Relaxed structures from a DFT study of CoCp2 adsorbed on θ-TaN(0001), with a full layer of NH in the places of the next N

They can include metastable forms and reference structures, such as a clean host or a free molecule. Learned potentials proposed many of the starting structures, and made any amorphous part.

A slab (H12N48Ta48, net moment 3.8 μB), relaxed in r2SCAN+rVV10 with the first 36 atoms held:
108
Lattice="10.1499 0 0 -5.0749 8.79 0 0 0 28" pbc="T T F"
Ta 0 0 5
Ta 5.075 0 5
Ta 2.537 1.465 5
Ta 7.612 1.465 5
Ta 0 2.93 5
Ta 5.075 2.93 5
Ta -2.537 4.395 5
Ta 2.537 4.395 5
Ta 0 5.86 5
Ta 5.075 5.86 5
Ta -2.537 7.325 5
Ta 2.537 7.325 5
N 3.383 0 6.44
N 8.458 0 6.44
N 0.846 1.465 6.44
N 5.921 1.465 6.44
N -1.692 2.93 6.44
N 3.383 2.93 6.44
N 0.846 4.395 6.44
N 5.921 4.395 6.44
N -1.692 5.86 6.44
N 3.383 5.86 6.44
N -4.229 7.325 6.44
N 0.846 7.325 6.44
Ta 0 0 7.88
Ta 5.075 0 7.88
Ta 2.537 1.465 7.88
Ta 7.612 1.465 7.88
Ta 0 2.93 7.88
Ta 5.075 2.93 7.88
Ta -2.537 4.395 7.88
Ta 2.537 4.395 7.88
Ta 0 5.86 7.88
Ta 5.075 5.86 7.88
Ta -2.537 7.325 7.88
Ta 2.537 7.325 7.88
N 3.383 0 9.314
N 8.458 -0.001 9.313
N 0.846 1.465 9.315
N 5.92 1.464 9.313
N -1.692 2.929 9.314
N 3.383 2.93 9.313
N 0.846 4.394 9.314
N 5.92 4.395 9.314
N -1.692 5.859 9.313
N 3.383 5.86 9.315
N -4.23 7.325 9.313
N 0.846 7.324 9.314
Ta 0 0 10.77
Ta 2.538 1.463 10.77
Ta 7.611 1.463 10.77
Ta -0.002 2.93 10.77
Ta 5.074 2.928 10.77
Ta 2.538 4.395 10.77
Ta 7.612 4.394 10.769
Ta -0.001 5.858 10.77
Ta 5.076 5.858 10.77
Ta -2.538 7.323 10.77
Ta 2.535 7.325 10.77
Ta -0.001 8.789 10.769
N 3.381 0 12.174
N 8.458 0.002 12.176
N 0.844 1.461 12.175
N 5.92 1.463 12.175
N -1.69 2.928 12.174
N 3.385 2.931 12.177
N 0.845 4.397 12.176
N 5.918 4.395 12.174
N -1.693 5.858 12.175
N 3.381 5.856 12.175
N -4.227 7.326 12.176
N 0.847 7.323 12.174
Ta 0.009 0.016 13.639
Ta 2.547 1.451 13.638
Ta 7.607 1.464 13.638
Ta -0.018 2.931 13.638
Ta 5.077 2.926 13.638
Ta 2.547 4.411 13.639
Ta 7.609 4.387 13.636
Ta 5.084 5.846 13.638
Ta -0.005 5.859 13.638
Ta -2.535 7.322 13.638
Ta 2.52 7.326 13.638
Ta -0.004 8.783 13.637
N 3.381 0 14.872
N 0.856 1.482 14.868
N 5.917 1.46 14.873
N 3.37 2.933 14.869
N 8.458 2.927 14.872
N 0.855 4.385 14.869
N 5.919 4.395 14.872
N -1.696 5.855 14.873
N 3.393 5.877 14.868
N 0.845 7.322 14.872
N 5.908 7.328 14.868
N 3.393 8.78 14.869
H 3.375 0.023 15.883
H 0.861 1.487 15.879
H 5.917 1.463 15.884
H -1.668 2.935 15.883
H 3.353 2.936 15.881
H 0.869 4.37 15.881
H 5.912 4.419 15.883
H -1.696 5.858 15.885
H 3.398 5.881 15.879
H 0.87 7.33 15.884
H 5.891 7.331 15.881
H 3.406 8.766 15.881

A slab (C10CoH22N48Ta48, net moment 0.9 μB), relaxed in rev-vdW-DF2 with the first 36 atoms held:
129
Lattice="10.1844 0 0 -5.0922 8.8199 0 0 0 32.1088" pbc="T T F"
Ta 0 0 5.017
Ta 5.092 0 5.017
Ta 2.546 1.47 5.017
Ta 7.638 1.47 5.017
Ta 0 2.94 5.017
Ta 5.092 2.94 5.017
Ta -2.546 4.41 5.017
Ta 2.546 4.41 5.017
Ta 0 5.88 5.017
Ta 5.092 5.88 5.017
Ta -2.546 7.35 5.017
Ta 2.546 7.35 5.017
N 3.394 0 6.462
N 8.487 0 6.462
N 0.849 1.47 6.462
N 5.941 1.47 6.462
N -1.698 2.94 6.462
N 3.395 2.94 6.462
N 0.849 4.41 6.462
N 5.941 4.41 6.462
N -1.698 5.88 6.462
N 3.394 5.88 6.462
N -4.243 7.35 6.462
N 0.849 7.35 6.462
Ta 0 0 7.907
Ta 5.092 0 7.907
Ta 2.546 1.47 7.907
Ta 7.638 1.47 7.907
Ta 0 2.94 7.907
Ta 5.092 2.94 7.907
Ta -2.546 4.41 7.907
Ta 2.546 4.41 7.907
Ta 0 5.88 7.907
Ta 5.092 5.88 7.907
Ta -2.546 7.35 7.907
Ta 2.546 7.35 7.907
N 3.395 -0.001 9.345
N 8.487 -0.001 9.345
N 0.848 1.47 9.344
N 5.94 1.47 9.345
N 3.395 2.94 9.344
N 8.486 2.94 9.345
N 0.848 4.41 9.345
N 5.941 4.41 9.345
N -1.697 5.88 9.345
N 3.395 5.88 9.345
N -4.243 7.35 9.345
N 0.848 7.35 9.345
Ta 2.546 1.47 10.804
Ta 7.637 1.468 10.806
Ta -0.002 2.939 10.805
Ta 5.092 2.939 10.806
Ta -2.546 4.409 10.807
Ta 2.546 4.41 10.805
Ta -0.001 5.879 10.808
Ta 5.093 5.88 10.806
Ta -2.546 7.349 10.807
Ta 2.545 7.349 10.807
Ta -0.001 8.818 10.808
Ta 5.092 8.819 10.806
N 3.394 0.001 12.217
N 0.847 1.471 12.213
N 5.939 1.469 12.216
N 3.394 2.942 12.213
N 8.485 2.938 12.215
N 0.849 4.409 12.215
N 5.942 4.409 12.216
N -1.697 5.88 12.22
N 3.397 5.881 12.215
N 0.848 7.35 12.22
N -4.242 7.351 12.216
N 3.395 8.818 12.216
Ta 0 0 13.682
Ta 2.543 1.474 13.674
Ta 7.635 1.465 13.681
Ta -0.005 2.938 13.678
Ta 5.09 2.939 13.682
Ta 2.548 4.413 13.679
Ta 7.638 4.407 13.686
Ta 0 5.878 13.686
Ta 5.097 5.879 13.68
Ta -2.545 7.349 13.687
Ta 2.547 7.348 13.686
Ta -0.002 8.819 13.687
N 3.389 0.011 14.918
N 8.489 0.002 14.926
N 0.85 1.473 14.921
N 5.941 1.475 14.927
N 3.394 2.942 14.921
N 8.486 2.936 14.924
N 0.854 4.401 14.916
N 5.94 4.41 14.925
N -1.697 5.878 14.928
N 3.401 5.88 14.925
N -4.245 7.353 14.927
N 0.851 7.35 14.927
H 8.498 0.012 15.948
H 3.345 0.088 15.933
H 0.858 1.48 15.943
H 5.961 1.526 15.947
H 3.392 2.943 15.943
H 8.482 2.904 15.946
H 0.894 4.334 15.931
H 5.936 4.413 15.947
H -1.688 5.882 15.948
H 3.451 5.87 15.945
H 0.848 7.351 15.947
H 5.904 7.365 15.948
H 1.622 5.862 17.32
H -0.055 8.745 17.293
H -0.711 4.498 17.424
H -2.387 7.377 17.38
C 1.114 5.552 18.232
C -1.833 7.736 18.247
C -0.588 8.465 18.201
C -0.131 4.822 18.287
Co -0.334 6.67 19.219
C -0.191 8.749 19.533
C 1.549 5.787 19.562
C -2.198 7.57 19.608
C -0.461 4.613 19.651
H 5.807 0.447 19.838
H 2.442 6.331 19.86
H -1.349 4.115 20.029
H -3.073 7.043 19.98
C 0.544 5.265 20.441
C -1.151 8.14 20.406
H 0.562 5.318 21.527
H -1.113 8.145 21.493

A slab (C10CoH22N48Ta48, net moment 0.9 μB), relaxed in vdW-DF2 with the first 36 atoms held:
129
Lattice="10.427 0 0 -5.2135 9.03 0 0 0 32.8736" pbc="T T F"
Ta 0 0 5.136
Ta 5.214 0 5.136
Ta 2.606 1.505 5.136
Ta 7.82 1.505 5.136
Ta 0 3.01 5.136
Ta 5.214 3.01 5.136
Ta -2.606 4.515 5.136
Ta 2.606 4.515 5.136
Ta 0 6.02 5.136
Ta 5.213 6.02 5.136
Ta -2.606 7.525 5.136
Ta 2.606 7.525 5.136
N 3.475 0 6.616
N 8.689 0 6.616
N 0.869 1.505 6.616
N 6.083 1.505 6.616
N -1.738 3.01 6.616
N 3.475 3.01 6.616
N 0.869 4.515 6.616
N 6.083 4.515 6.616
N -1.738 6.02 6.616
N 3.475 6.02 6.616
N -4.345 7.525 6.616
N 0.869 7.525 6.616
Ta 0 0 8.095
Ta 5.214 0 8.095
Ta 2.606 1.505 8.095
Ta 7.82 1.505 8.095
Ta 0 3.01 8.095
Ta 5.214 3.01 8.095
Ta -2.606 4.515 8.095
Ta 2.606 4.515 8.095
Ta 0 6.02 8.095
Ta 5.213 6.02 8.095
Ta -2.606 7.525 8.095
Ta 2.606 7.525 8.095
N 3.475 -0.001 9.566
N 8.688 -0.001 9.566
N 0.868 1.504 9.565
N 6.082 1.504 9.566
N 3.475 3.01 9.565
N 8.688 3.009 9.566
N 0.868 4.515 9.566
N 6.082 4.514 9.566
N -1.738 6.019 9.567
N 3.476 6.02 9.566
N -4.345 7.524 9.566
N 0.868 7.524 9.567
Ta 2.606 1.504 11.063
Ta 7.818 1.503 11.065
Ta -0.002 3.009 11.064
Ta 5.213 3.009 11.065
Ta 2.606 4.515 11.064
Ta 7.819 4.514 11.066
Ta -0.001 6.019 11.066
Ta 5.214 6.019 11.065
Ta -2.607 7.524 11.066
Ta 2.606 7.524 11.066
Ta -0.001 9.028 11.066
Ta 5.212 9.029 11.065
N 3.474 0 12.507
N 0.867 1.505 12.504
N 6.08 1.503 12.507
N 3.475 3.01 12.504
N 8.686 3.008 12.507
N 0.869 4.513 12.506
N 6.082 4.513 12.507
N -1.738 6.019 12.51
N 3.477 6.02 12.506
N -4.344 7.525 12.507
N 0.868 7.523 12.51
N 3.475 9.028 12.507
Ta 10.426 -0.001 14.01
Ta 2.603 1.507 14.003
Ta 7.816 1.499 14.009
Ta -0.006 3.008 14.006
Ta 5.211 3.008 14.011
Ta 2.608 4.516 14.006
Ta 7.819 4.512 14.014
Ta -0.001 6.017 14.014
Ta 5.216 6.018 14.01
Ta -2.607 7.524 14.013
Ta 2.606 7.522 14.013
Ta -0.002 9.026 14.014
N 3.47 0.009 15.255
N 8.69 0.001 15.263
N 0.869 1.507 15.258
N 6.081 1.507 15.264
N 3.474 3.011 15.258
N 8.687 3.005 15.262
N 0.874 4.506 15.253
N 6.081 4.514 15.264
N -1.739 6.019 15.265
N 3.479 6.019 15.262
N -4.347 7.528 15.264
N 0.87 7.524 15.266
H 8.696 0.007 16.28
H 3.442 0.069 16.267
H 0.876 1.513 16.276
H 6.09 1.532 16.282
H 3.469 3.01 16.276
H 8.683 2.975 16.279
H 0.909 4.458 16.265
H 6.077 4.515 16.281
H -1.735 6.025 16.28
H 3.502 6.014 16.28
H 0.874 7.525 16.282
H 6.05 7.538 16.281
H -0.804 4.529 17.765
H -2.541 7.565 17.767
H 1.557 5.842 17.894
H -0.19 8.899 17.857
C -0.289 4.804 18.673
C 0.981 5.501 18.741
C -2.03 7.874 18.666
C -0.773 8.595 18.714
Co -0.572 6.674 19.679
C -0.714 4.517 20
C -2.485 7.679 20
C 1.313 5.671 20.107
C -0.444 8.812 20.074
H -1.624 4.013 20.284
H -3.386 7.169 20.299
H 5.654 0.271 20.448
H 2.184 6.173 20.496
C 0.235 5.118 20.89
C -1.47 8.19 20.874
H 0.183 5.108 21.968
H -1.497 8.167 21.953
